First-principles data

Within r2SCAN+SOC, a neutral Pd interstitial in YPt2Pd (P4/mmm) (32-atom cell) is found to have a mean density of states in a window of roughly ±0.4 eV centred on EF of 0.523 states/eV per atom.